DFT results

## Heusler Co2MnSi (space group Fm-3m), +4.5% shear strain between [110] and [001]
DFT-PBE results
average DOS within approximately ±0.2 eV of the Fermi level: 0.293 states/eV per atom
⟨v<sub>F</sub>⟩: 5.322 10⁵ m/s
spin polarization near the Fermi level: 99.21 %
highest spin moment of any atom: 2.835 Bohr magnetons
measured: unstrained Co2MnSi (L21, Fm-3m): ordered moment = 3.6 μB (for Mn)

## Hf<sub>2</sub>Ti<sub>3</sub>N<sub>5</sub> (space group C2/m), -2.4% isotropic strain within the (001) plane
WC results
average DOS within approximately ±0.2 eV of the Fermi level: 0.387 states/eV per atom
strain energy per atom: 22.43 meV atom⁻¹
average in-plane stress (σ<sub>xx</sub> + σ<sub>yy</sub>)/2 (tensile > 0): -14.99 GPa

## ZrWGa<sub>6</sub> (space group C2/m)
vdW-DF-cx results
average DOS within approximately ±0.2 eV of the Fermi level: 0.353 states/eV per atom

## Sn<sub>2</sub>ZrTe<sub>4</sub>Se<sub>2</sub>, nanosheet
DFT (LDA) results
average DOS within approximately ±0.2 eV of the Fermi level: 0.277 states/eV per atom

## Ga<sub>3</sub>PSb<sub>2</sub> (space group P3m1)
DFT-r2SCAN results
average DOS within approximately ±0.2 eV of the Fermi level: 0.030 states/eV per atom

## Au2In (space group Amm2), -3% biaxial strain in the (001) plane
DFT-PBE results
average DOS within approximately ±0.2 eV of the Fermi level: 0.275 states/eV per atom
average in-plane stress (σ<sub>xx</sub> + σ<sub>yy</sub>)/2 (tensile > 0): -2.703 GPa

## SiTiN<sub>2</sub> (space group R-3m)
DFT-PBE results
average DOS within approximately ±0.2 eV of the Fermi level: 0.148 states/eV per atom

## PbZn<sub>2</sub>PSb (space group P4mm), at 2 GPa
DFT-r2SCAN results
average DOS within approximately ±0.2 eV of the Fermi level: 0.368 states/eV per atom

## Ti<sub>2</sub>Ni<sub>2</sub>GeSi<sub>3</sub> (space group Pm), uniaxial strain ε = +2% along [100]
DFT-PBE results
average DOS within approximately ±0.2 eV of the Fermi level: 0.622 states/eV per atom
strain energy per atom: 2.695 meV atom⁻¹
stress along the uniaxial loading direction (positive for tension): 3.282 GPa

## TaWNi6 (space group P-6m2)
LAK results
average DOS within approximately ±0.2 eV of the Fermi level: 0.561 states/eV per atom

## Sr<sub>2</sub>HfMnO<sub>6</sub> (space group P4/mmm), initially P4/mmm
DFT-PBEsol results
remark: not the ground state; doubtful
average DOS within approximately ±0.2 eV of the Fermi level: 0.143 states/eV per atom
spin polarization near the Fermi level: 94.78 %

## ZrMoN<sub>2</sub> (space group P-3m1), at 7.5 GPa
DFT-PBEsol results
average DOS within approximately ±0.2 eV of the Fermi level: 0.310 states/eV per atom

## AuHgSn8 (space group C222), +1.6% uniaxial strain along [100], other dimensions held
DFT-PBE results
remark: doubtful
average DOS within approximately ±0.2 eV of the Fermi level: 0.371 states/eV per atom

## Au2AgSn (space group P-6m2)
DFT-r2SCAN results
average DOS within approximately ±0.2 eV of the Fermi level: 0.295 states/eV per atom
⟨v<sub>F</sub>⟩: 11.82 10⁵ m/s

## InAlNBr (space group R3m)
DFT (LDA) results
average DOS within approximately ±0.2 eV of the Fermi level: 0.211 states/eV per atom
⟨v<sub>F</sub>⟩: 5.356 10⁵ m/s

## Zr2Ag (space group I4/mmm)
optB88-vdW results
average DOS within approximately ±0.2 eV of the Fermi level: 0.644 states/eV per atom
⟨v<sub>F</sub>⟩: 4.053 10⁵ m/s

## MoSi3C4 (space group P3m1), +2.25% shear strain between [11-20] and [1-100]
GFN1-xTB (tight binding) results
average DOS within approximately ±0.2 eV of the Fermi level: 0.409 states/eV per atom
strain energy per atom: 1.542 meV atom⁻¹
tangential stress: 1.919 GPa

## BiSbTe<sub>3</sub> (space group Immm)
DFT-r2SCAN results
average DOS within approximately ±0.2 eV of the Fermi level: 0.636 states/eV per atom

## K<sub>2</sub>TaBiO<sub>6</sub> (space group Amm2)
DFT-PBEsol results
remark: doubtful
average DOS within approximately ±0.2 eV of the Fermi level: 0.145 states/eV per atom

## Sn<sub>4</sub>S<sub>5</sub>Te<sub>2</sub>Se, nanosheet
vdW-DF-cx results
average DOS within approximately ±0.2 eV of the Fermi level: 0.170 states/eV per atom

## Co2Ni2GeSi3 (space group Pm), -1.5% biaxial strain in the (001) plane, other dimensions held
vdW-DF results
average DOS within approximately ±0.2 eV of the Fermi level: 0.402 states/eV per atom
strain energy per atom: 6.459 meV atom⁻¹
average in-plane stress (σ<sub>xx</sub> + σ<sub>yy</sub>)/2 (tensile > 0): -5.545 GPa

## manganese arsenide (space group P6<sub>3</sub>/mmc)
rSCAN results
average DOS within approximately ±0.2 eV of the Fermi level: 0.472 states/eV per atom
⟨v<sub>F</sub>⟩: 4.791 10⁵ m/s
spin polarization near the Fermi level: 0.46 %
highest spin moment of any atom: 3.255 Bohr magnetons
measured: ordered moment = 3.5 μB (NiAs type, powder, for Mn, 130 K, magnetic form factor extrapolated to zero scattering vector, neutron diffraction)

## Zr2NbN3 (space group I4/mmm), +1.5% uniaxial strain along [001]
DFT-PBE results
average DOS within approximately ±0.2 eV of the Fermi level: 0.404 states/eV per atom
strain energy per atom: 3.707 meV atom⁻¹
stress along the uniaxial loading direction (positive for tension): 6.703 GPa

## Sn2Pd (space group I4/mmm), on the lattice of Bi2Pd
rev-vdW-DF2 results
average DOS within approximately ±0.2 eV of the Fermi level: 0.512 states/eV per atom
⟨v<sub>F</sub>⟩: 7.590 10⁵ m/s

## rock-salt ScAs (space group Fm-3m)
DFT (LDA) results
average DOS within approximately ±0.2 eV of the Fermi level: 0.136 states/eV per atom

## ThAu<sub>2</sub>Ge<sub>2</sub> (space group P4/nmm)
DFT-r2SCAN results
remark: doubtful
average DOS within approximately ±0.2 eV of the Fermi level: 0.292 states/eV per atom

## bcc rubidium
rev-vdW-DF2 results
average DOS within approximately ±0.2 eV of the Fermi level: 0.885 states/eV per atom
⟨v<sub>F</sub>⟩: 7.375 10⁵ m/s

## tellurium (space group C2/m)
DFT-PBEsol results
remark: doubtful
average DOS within approximately ±0.2 eV of the Fermi level: 0.315 states/eV per atom

## Si<sub>2</sub>GeSn (space group R3m), uniaxial strain ε = +0.5% along [0001]
DFT-PBE results
average DOS within approximately ±0.2 eV of the Fermi level: 0.063 states/eV per atom

## WAl (space group Cmmm)
DFT-PBEsol results
average DOS within approximately ±0.2 eV of the Fermi level: 0.469 states/eV per atom
⟨v<sub>F</sub>⟩: 7.098 10⁵ m/s

## Ga<sub>2</sub>Al<sub>2</sub>NAs<sub>3</sub> (space group R3m)
LAK results
average DOS within approximately ±0.2 eV of the Fermi level: 0.059 states/eV per atom

## selenium (space group Pmma), +1.5% isotropic strain within the (001) plane
PBE+D3(BJ) results
remark: doubtful: it relaxed to a cell whose proportions differ from the given one's by over 8%
average DOS within approximately ±0.2 eV of the Fermi level: 0.472 states/eV per atom
⟨v<sub>F</sub>⟩: 11.56 10⁵ m/s
strain energy per atom: 3.218 meV atom⁻¹
average in-plane stress (σ<sub>xx</sub> + σ<sub>yy</sub>)/2 (tensile > 0): 1.331 GPa